Computed values

We ran HSE06 on ZnSi₇P₂ in #115 and found that its theoretical direct band gap is 0.85 eV, its density ρ is 2.73 g/cm^3 and its E_compound − E_competing phases is 32 meV atom⁻¹.
When BiAlSe2 in R-3m is calculated with r²SCAN+rVV10, the B0 is 66 GPa.
When TbInF₄ (010) in #8 is calculated with r2SCAN, the surface energy σ is 0.35 J m-2.
When Li₂PdSi in #194 is calculated with r2SCAN, the magnetization M is 0.00 Bohr magnetons per atom.
We ran r2SCAN on V5NiSi2 in P-4m2 and found that its heat of formation is -0.47 eV atom⁻¹.
We ran r2SCAN on the (010) surface of Ca5Ga2Sb6 in Pbam and found that its surface energy σ is 0.63 J m-2.
We ran r²SCAN, with a core hole on BiCu₂O₂(PO₄) in #62 (element: O) and found that its mean O 1s BE (with core hole) is 529.42 eV and its ΔEB of O 1s (max − min over sites) is 1.23 eV.
We ran r2SCAN on Nb₂Ge in #62 and found that its shear elastic modulus is 101 GPa and its Young's modulus (Y) is 256 GPa.
We ran PBEsol on Ba₂AgO₃ in #71 and found that its B0 is 88 GPa.
We ran r²SCAN+rVV10 on Ca₄SnO₅ in #87 and found that its B0 is 117 GPa.
We ran the Boltzmann equation for a metal (r²SCAN, scaled by Ziman's formula, with PBEsol's spin-orbit correction) on TaWCN in #25 (spin-orbit: if heavy) and found that its phonon-limited resistivity at 77 K from the Ziman formula (r2SCAN, including any spin-orbit correction) is 2.02 uOhm cm.
We ran r2SCAN on CsK₄Ba in #164 and found that its largest atom-resolved magnetic moment is 0.13 μ_B, its magnetic polarization J is 0.00 T and its absolute value of the spin polarization at EF is 0.00 %.
We ran r²SCAN+rVV10 on Bi₂O₄F in #15 and found that its polarization-dependent reflectance difference (555 nm) is 12 points.
When CaPd₅ (112̄1) in #191 is calculated with r2SCAN, the surface energy σ is 1.39 J m-2.
When PtSe₂ (0001) in #166 is calculated with r²SCAN+D4, the surface energy σ is 0.15 J m-2.
When PbSn₂Te₃ in #36 is calculated with r²SCAN+rVV10, the density ρ is 6.97 g/cm^3, the E_compound − E_competing phases is 33 meV atom⁻¹ and the energy of cohesion is 3.24 eV atom⁻¹.
We ran r²SCAN+rVV10 on Bi₄PtTe₃ in #160 and found that its heat of formation is -0.10 eV atom⁻¹.
When Sc₃S₂Cl₂ in #166 is calculated with r2SCAN, the heat of formation is -2.17 eV atom⁻¹.
We ran r2SCAN on CaNb₂CN₂ in #194 and found that its density ρ is 6.09 g/cm^3, its E_compound − E_competing phases is 135 meV atom⁻¹, its energy of cohesion is 6.38 eV atom⁻¹ and its total density of states (TDOS) at EF is 0.18 per eV per atom.
We ran r²SCAN+U on Cs₂CuO₂ in #71 and found that its B0 is 26 GPa.
We ran r²SCAN+rVV10 on Ge5As5P24 in P-1 and found that its heat of formation is 0.00 eV atom⁻¹.
When Ni₃GeTe₂ in #194 is calculated with r2SCAN, the bulk resistivity at room temperature is 31.9 uOhm cm.
When TlBiS₄ in #125 is calculated with r²SCAN+rVV10, the density ρ is 6.22 g/cm^3, the E_compound − E_competing phases is 42 meV atom⁻¹ and the energy of cohesion is 3.14 eV atom⁻¹.
We ran r2SCAN on ZnGa₂ON₂ in #36 (temperature: 300) and found that its κL along c at 300 K (r2SCAN-BTE) is 50.14 W/m·K and its κL(isotopically pure)/κL(natural) − 1 (r2SCAN, 300 K) is 4.8 %.